Computed values

| formula | space group | case | method | remark | result |
|---|---|---|---|---|---|
| surface reaction SiH4(ads) + Cl(ads) → SiH3(ads) + HCl(ads) on Mo(321) bearing 7.2 preadsorbed Cl per nm² | - | cell cross-section 1.11 nm^2 | optB88-vdW//rev-vdW-DF2 | not checked against measurements; an adsorbed state may be short-lived; it may split as it lands | Δ_rE for separately adsorbed species 0.53 eV |
| hydroxylated monoclinic HfO2(-111), with 2.3 terminal OH and 2.3 bridging OH per nm² | - | C atom (in C16H40N4Ta; bonded to 2 H, N and C; one of 6 alike) of reacted Ta(NtBu)(NEt2)3 (turned into C16H40N4Ta (with H from the slab, on O)), coverage 0.57 per nm² | HSE06 ΔSCF on r2SCAN+rVV10 geometries | not checked against measurements; other products may be lower | core-level C 1s binding-energy shift (relative to C bonded to 2 H, N and C in gaseous Ta(NtBu)(NEt2)3, a mean over 6 such atoms) -0.49 eV |
| free-standing (-111) slab of monoclinic (P21/c) ZrO2 with 6 cation layers | - | 2 substitutional Ga (surface-layer Zr site) and 1 V_O per 44 Å² supercell, clean slab | r2SCAN+rVV10 | not checked against measurements | layer-resolved mean bond-vector change on doping, cation layer 1 from the dopant side 0.64 angstrom; layer-resolved mean bond-vector change on doping, cation layer 2 from the dopant side 0.26 angstrom; layer-resolved mean bond-vector change on doping, cation layer 3 from the dopant side 0.14 angstrom; layer-resolved mean bond-vector change on doping, cation layer 4 from the dopant side 0.08 angstrom; layer-resolved mean bond-vector change on doping, cation layer 5 from the dopant side 0.05 angstrom; layer-resolved mean bond-vector change on doping, cation layer 6 from the dopant side 0.04 angstrom |
| the aqueous cleavage of the Ge-O bond of Ge(OH)3-OSiH3 (a cluster model of SiGe's oxide) by water | - | 6 further explicit waters, in pure water, associative path | ωB97M-V/SMD//B3LYP-D4 | this method missed its lab check | gas-phase electronic component of the free-energy barrier at 25 °C -53.3 kJ mol⁻¹; implicit solvation term in ΔG‡ (25 °C) 28.9 kJ mol⁻¹; ZPE contribution to ΔG‡ at 25 °C 7.5 kJ mol⁻¹; thermal enthalpy component of the free energy barrier at 25 °C -7.5 kJ mol⁻¹; entropic component of the activation free energy (−TΔS, 25 °C) 68.4 kJ mol⁻¹ |
| the gas-phase protolysis Ti(CH3CH(CH3)O)4 + CH3OH → Ti(CH3CH(CH3)O)3(CH3O) + CH3CH(CH3)OH | - | - | ωB97M-V//ωB97X-D3(BJ) | this method missed its lab check on activation energies; the saddle lies below the separated products | 298 K activation enthalpy for the singlet channel measured from the separated-reactant asymptote 1.9 kJ mol⁻¹ |
| ZrSi2 (zirconium disilicide) | Cmcm, no. 63 | Cl interstitial migration, Cl on the Si site with that atom kicked out in the ground state, along the fastest diffusion direction, [100] | r2SCAN + harmonic transition-state theory | not checked against measurements; one saddle of the network is mostly a move of host atoms, with an assumed prefactor; most of the impurity would be trapped at vacancies, so a measured diffusivity would be lower; reaching this path from the most stable site may cost more | log₁₀ D (D in m²/s) at 100 °C -22.4; log₁₀ D (D in m²/s) at 400 °C -15.6; log₁₀ D (D in m²/s) at 800 °C -12.4; activation energy for diffusion from the Arrhenius slope at 400 °C 1.14 eV; base-10 logarithm of the Arrhenius prefactor for diffusion in m²/s at 400 °C -7.1 |
| single W adatom on Ge-substituted Ru(0001) (Ge in 1/4 of the top layer) | - | - | r2SCAN+rVV10 | not checked against measurements; the slab's magnetism may be an artefact; the added element's arrangement is assumed | surface migration energy by the hopping mechanism, easiest direction 0.786 eV; adatom–substrate atom exchange barrier 1.045 eV |
| amorphous SiO2 slab with an areal density of 4.1 OH per nm² | - | etch step (*O)2SiF(OH) + HCl(g) → (*O)2SiClF + H2O(g) (HCl replacing OH), Si site with initial d(Si–F) = 1.59 Å and d(Si–O) = 1.59, 1.61, 1.63 Å, 1.45 nm² supercell | RPBE//r2SCAN+rVV10 | not checked against measurements; one patch of a glass that a learned potential made; one site of one small amorphous model; the reference surface relaxed to a lower form; the surface is metastable, as it has a lower form | pre-reaction adsorption energy, negative for a bound state -0.15 eV |